Computed values

CN adlayer on the Al-terminated NiAl(100) surface, simulation cell of 1.0 nm² in the surface plane by rev-vdW-DF2 → work function (6.0 per nm²) 5.15 eV, mean Bader charge per adsorbate (6.0 per nm²) -1.07 e, work function (7.0 per nm²) 6.50 eV, mean Bader charge per adsorbate (7.0 per nm²) -0.97 e, work function (8.0 per nm²) 7.06 eV, mean Bader charge per adsorbate (8.0 per nm²) -0.92 e
amorphous In-Ga-Zn oxide (In:Ga:Zn = 1:3:6), Zn atom (bonded to 4 O; 3.30 Å from the defect) at an O vacancy with one H 3.6 Å away (charge -1; as H on metal; the missing O was bonded to 4 Zn; the metals nearest to the vacant site are Zn at 1.6 Å, In at 1.6 Å, Zn at 1.9 Å, Zn at 3.3 Å and Zn at 3.5 Å) by r2SCAN meta-GGA (remark: such values missed their lab check; a learned potential made the glass; metals trap two of the electrons, and in HSE06 such forms are almost never as stable as charge +1) → quadrupole coupling C_Q of ⁶⁷Zn -14.8 MHz, field-gradient asymmetry η 0.66